Computed values

[LAK on r2SCAN geometries] F-43m ZnSe containing 6.9×10²⁰ cm⁻³ of Na_Zn defects (3.12% of Zn sites), periodic array of neutral dopants, at the undoped r2SCAN lattice, no spin-orbit coupling (remark: not checked against measurements): Fermi level below the valence band edge = 0.122 eV, Fermi level below the conduction band edge = 2.468 eV
[r2SCAN molecular dynamics] Si(100)-(2×1) surface with all dimers doubly occupied by F (one per dimer atom), one impact of a neutral 25 eV Cl atom, incident along the normal, aimed at a point 0.1 Å from the highest Si atom, on a line that passes 0.59 Å from F 1.5 Å above the top and 0.10 Å from Si at the top, slab at 0 K, depths below the host's highest atom, negative above it (remark: one trajectory, not a mean): depth of the projectile (at 0.8 fs) = -4.68 Å, depth of the projectile (at 6.2 fs) = -4.05 Å, depth of the projectile (at 11.6 fs) = -3.42 Å, depth of the projectile (at 17.3 fs) = -2.79 Å, depth of the projectile (at 21 fs) = -2.44 Å, depth of the projectile (at 25.3 fs) = -2.13 Å
[r2SCAN] regular Si-Si bond with added 2 F near the interface of SiO2 on relaxed Si0.5Ge0.5(001), 0.7 Å into the Si0.5Ge0.5 from interface 2 (remark: one site in one model; not checked against measurements): passivation reaction energy (negative if exothermic) exchanging atoms with F2 molecules (Fermi level at mid-gap of Si0.5Ge0.5) = -7.91 eV, passivation reaction energy (negative if exothermic) from 2 HF, releasing H2 (Fermi level at mid-gap of Si0.5Ge0.5) = -2.28 eV
[HSE06] V_O with 2 added F near the a-SiO2/a-InGaZnO4 interface, 6.3 Å into the amorphous InGaZnO4 from interface 2 (remark: one site in one model; an unsure charge correction; a lower structure may be missing; its depth differs with its charge; not checked against measurements): passivation reaction energy (negative if exothermic) exchanging atoms with F2 molecules (Fermi level at mid-gap of amorphous InGaZnO4) = -4.44 eV, passivation reaction energy (negative if exothermic) from 2 HF, releasing H2 (Fermi level at mid-gap of amorphous InGaZnO4) = 1.37 eV
[HSE06 ΔSCF on r2SCAN geometries] a-InGaO (In:Ga = 1:2), O atom (neighbours Ga at 1.88 Å (which has 4 O), Ga at 1.88 Å (5 O), In at 2.20 Å (5 O); 2.26 Å from the defect) at an O vacancy (charge +2; the missing O was bonded to 2 In and 2 Ga; nearest metals In at 2.0 Å, Ga at 2.3 Å, Ga at 2.4 Å, In at 2.5 Å and In at 3.5 Å) (remark: not checked against measurements; a learned potential made the glass; without the cell's charged background, about 0.2 eV higher per unit of positive charge): core-level O 1s binding-energy shift (relative to its element's mean in the defect-free film) = 0.20 eV
[PBEsol on HSE06 geometries] α-alumina, hafnium–vacancy defect pair (Hf_Al–V_Al), charge +1, spin 3/2, about C1 symmetry, nucleus: Al with 6 O at 1.83 to 1.96 Å, 3.71 Å from the atom with the most spin (remark: the ground state is unsure; the isotropic part lacks core polarization): isotropic ²⁷Al hyperfine coupling a = -10.2 MHz, axial ²⁷Al hyperfine coupling b (A∥ = a + 2b) = -0.37 MHz
[B3LYP-D4/C-PCM] first transition state in the aqueous cleavage of the Si-O bond of Si(OH)3-OSi(NH2)3 (a cluster model of silicon oxynitride) by H3PO4, 3 further explicit waters, etchant at 1 mol/L, associative path; at this point: Si-O forms: Si-O distance (bond to the leaving group) = 1.651 Å, magnitude of the imaginary frequency = 122 cm-1, Si-O distance (forming bond) = 2.221 Å, angle between the forming bond and the bond to the leaving group = 80 degrees
[DD-r2SCAN] monoclinic zirconia (P21/c), technetium incorporated on the zirconium sublattice, net spin 2 μB at charge -3 and 1 μB at charge -4, in a metastable form at charge -3 (remark: one charge is never the lowest (negative U); one vibration describes it poorly; the host also self-traps holes; such values missed their lab check): emission width at 0 K (hole capture at charge -4) = 0.40 eV
[optB88-vdW//rev-vdW-DF2] reaction MoH2Cp2* → MoHCp2* + H* on Mo(111) (remark: the same calculation in rev-vdW-DF2 missed its lab check; an adsorbate's ring lies on the surface, and has nearly left its metal; it probably has a faster way to split): activation barrier from the adsorbed reactant = 0.02 eV
[r2SCAN+rVV10//rev-vdW-DF2] solid C15H30N3O6Sb (SMILES CCN(CC)C(=O)[O][Sb]([O]C(=O)N(CC)CC)[O]C(=O)N(CC)CC), molecular crystal, space group R-3, 2 formula units per primitive cell (remark: the same calculation in rev-vdW-DF2 missed its lab check on differences between like compounds; melting and decomposition are ignored): log10 of the vapor pressure in Pa (25 °C) = -10.9, log10 of the vapor pressure in Pa (150 °C) = -1.2, log10 of the vapor pressure in Pa (200 °C) = 1.2, log10 of the vapor pressure in Pa (250 °C) = 3.2, sublimation temperature at a vapor pressure of 1 Torr = 495 K
[r2SCAN+rVV10] hydroxylated α-cristobalite SiO2(101) (single silanols, 4.9 OH/nm²), band of the C-H stretch of CH bonded to two C and O (one mode per cell) at the reacting site after the step O-SiMe3* + AlMe2(OiPr) → O-AlMe(OiPr)* + SiMe4 (earlier: SiMe3(NMe2) binds at O-H and loses NMe2 as HNMe2), 1.6 nm² cell (remark: the product may have lower forms): mean length of the stretching bonds = 1.102 Å, Cartesian force constant between the bond's two atoms (along the bond) = 27.1 eV/Å²
[r2SCAN] amorphous In-Ga-Zn oxide (In:Ga:Zn = 1:2:1), O atom (bonded to 1 In and 2 Ga; 2.94 Å from the defect) at interstitial H (charge +1; as a hydroxyl; nearest metals Ga at 2.3 Å, Ga at 2.6 Å, In at 2.7 Å, Ga at 2.8 Å and In at 3.0 Å) (remark: not checked against measurements; a learned potential made the glass; without the cell's charged background, about 0.2 eV higher per unit of positive charge; with the core hole its sign may differ): initial-state O 1s binding-energy shift (relative to its element's mean in the defect-free film) = 0.19 eV, initial-state O 1s binding-energy shift (relative to the same atom without the defect) = 0.27 eV